First-principles data

We ran rev-vdW-DF2 on the band of the antisymmetric deformation of SiH3 bonded to O (2 modes per cell) at the reacting site after the step O-H* + SiH3(NSi2H6) → O-SiH3* + disilazane on hydroxylated alpha-Al<sub>2</sub>O<sub>3</sub> (0001) carrying 15.3 × 10¹⁴ bridging OH/cm² (1.4 nm² surface cell) (remark: such values missed their lab check in r2SCAN+rVV10; the product may have lower forms) and found that its harmonic freq. (intensity-weighted avg.) is 922 cm^-1.